Calculated properties

BaCo2(AsO4)2 (R-3) by DFT-r2SCAN => E$_{f}$ -1.74 eV atom⁻¹
AlTlO$_{3}$ (Pnma, #62) by r²SCAN+rVV10 => volume per atom 10.2 A^3/atom
Sr$_{9}$B$_{8}$O$_{2}$N$_{12}$S$_{5}$ (C2, #5) by r²SCAN+rVV10 => net magnetization 0.00 μ_B/atom
Na (Fm$\bar{3}$m, #225), (100) face by r²SCAN+rVV10 => γ$_{surf}$ 0.26 J m⁻² [lab value: Na (bcc, Im-3m): mean surface energy = 0.273 J/m² (polycrystal, ultrasonic measurement)]
Hf5TiN8 (I-4), no spin by r²SCANh => E$_{f}$ -1.74 eV atom⁻¹
ZrSeS (F$\bar{4}$3m, #216) by DFT-HSE06 => computed minimum direct energy gap 0.82 eV
GaMgON (Pca2$_{1}$, #29) by G0W0 with spin-orbit coupling => computed band-gap energy 4.07 eV
TaSr$_{2}$LiN$_{3}$F (Pbca, #61) by DFT-r2SCAN => volume per atom 15.0 A^3/atom
Al$_{3}$Na$_{3}$K$_{6}$Sb$_{2}$As$_{4}$ (Ibam, #72) by r²SCAN+rVV10 => shear modulus G 15 GPa, Young's modulus of elasticity 37 GPa
Al$_{2}$La (P6/mmm, #191), (11$\bar{2}$2) face by DFT-r2SCAN => workfunction 3.31 eV
Al$_{8}$In$_{10}$ZnSiP$_{20}$ (P1, #1) by DFT-HSE06 => computed band gap with SOC 2.26 eV
ZnBe2Te3 (Cc), (010) surface by DFT-r2SCAN => ionization potential 5.44 eV
SnLa$_{6}$Ge$_{2}$S$_{14}$ (P3, #143) by DFT-r2SCAN => mass per unit volume 4.59 g/cm³, formation energy with respect to competing phases 20 meV per atom, energy of cohesion 5.11 eV atom⁻¹
Rb2La2Ti3O10 (I4/mmm) by r²SCAN+U+rVV10 => mass per unit volume 5.44 g/cm³
RuMgNa$_{2}$H$_{6}$ (Fm$\bar{3}$m, #225) by DFT-r2SCAN => volume per atom 9.6 A^3/atom
W$_{16}$NbTa$_{15}$O$_{87}$Te (Cm, #8) by r²SCAN+rVV10 => volume per atom 15.6 A^3/atom